First-principles data

According to HSE, Bi4CrSi5O18 [Pm, #6] (remark: the magnetic order is undecided) has a magnetization M of 0.07 μB/atom. At the r²SCAN level, KAu3Ge [P4/nmm] shows a magnetization M of 0.00 μB/atom. According to r²SCAN+U, Sc2V2O7 [C2/m, #12] (remark: the magnetic order is undecided) has a magnetization M of 0.18 μB/atom. According to HSE06+D3, AgAlSnSe4 [I-4, #82] has a magnetization M of 0.00 μB/atom. According to HSE06+D3, Cu3TaTeSe2S [Cm] has a magnetization M of 0.00 μB/atom. According to r²SCAN+rVV10, Al5As3S3 [Cm, #8] has a magnetization M of 0.00 μB/atom. According to r²SCAN, MnGa2F6 [Pnma] has a magnetization M of 0.00 μB/atom. At the r²SCAN level, CaLaN4 [C2, #5] shows a magnetization M of 0.00 μB/atom. As measured, Fe0.8Ni0.2 (alloy) has a saturation moment per atom of 2.22 μB. At the r²SCAN+rVV10 level, Fe4Ni [R-3m] shows a magnetization M of 2.41 μB/atom. At the r²SCAN level, Mg2Ag6In [P42/mnm] shows a magnetization M of 0.00 μB/atom. At the HSE level, Ca2AsI [R-3m, #166] shows a magnetization M of 0.00 μB/atom. At the r²SCAN+rVV10 level, Th3NbC4 [Pm-3m, #221] shows a magnetization M of 0.00 μB/atom.